First-principles data

1. Cs2SeF6 [P-3m1, #164]: r2SCAN splitting of the top two valence bands 2.15 eV